Computed values

1. gaseous GeCl2(OEt), name: dichloro(ethoxo)germanium: G0W0@ωB97X-D3(BJ)//ωB97X-D3(BJ) (remark: not checked against measurements) vertical ionization energy from occupied level 19 (counted from the HOMO, degenerate levels as one) 18.1 eV, vertical ionization energy from occupied level 20 (counted from the HOMO, degenerate levels as one) 21.1 eV, vertical ionization energy from occupied level 21 (counted from the HOMO, degenerate levels as one) 24.6 eV, vertical ionization energy from occupied level 22 (counted from the HOMO, degenerate levels as one) 25.0 eV, vertical ionization energy from occupied level 23 (counted from the HOMO, degenerate levels as one) 25.5 eV, vertical ionization energy from occupied level 24 (counted from the HOMO, degenerate levels as one) 31.2 eV
2. BP:Be (F-43m, N_Be = 6.7×10²⁰ cm⁻³, 1.56% of B sites), non-SOC calculation, ordered array of neutral impurities, host at its undoped r2SCAN lattice constants: LAK on r²SCAN geometries (remark: the same calculation in HSE06 missed its lab check) theoretical dopant-induced band-gap change ΔE_g between host-derived band edges -0.069 eV
3. wurtzite aluminium nitride [P6₃mc, no. 186], defect pair of aluminum-site zinc and aluminum-site germanium (Zn_Al–Ge_Al), charge -1, spin 1/2, about C1 symmetry, nucleus: Al with 4 N at 1.89 to 1.90 Å, 5.21 Å from the atom with the most spin: HSE (remark: this charge is never the stable one; the isotropic part lacks core polarization) smallest-magnitude principal value of the ²⁷Al hyperfine tensor 12.7 MHz, intermediate-magnitude principal component of A(²⁷Al) 12.8 MHz, largest-magnitude principal value of the ²⁷Al hyperfine tensor 14.2 MHz
4. amorphous Ga-Zn mixed oxide with a molar Ga-to-Zn ratio of 1:5, O atom (bonded to 1 Ga and 2 Zn; 2.76 Å from the defect) at an O vacancy (charge +2; the missing O was bonded to 2 Ga and 1 Zn; nearest metals Ga at 2.1 Å, Zn at 2.6 Å, Zn at 3.0 Å, Ga at 3.3 Å and Zn at 3.4 Å): HSE06 on r²SCAN geometries (remark: such values missed their lab check; a learned potential made the glass) ¹⁷O QCC (C_Q) 6.68 MHz